| compound | space group | method | D(E$_{F}$) [per eV per atom] |
|---|---|---|---|
| WLa$_{2}$N$_{3}$ | #71 | DFT (r2SCAN) | 0.38 |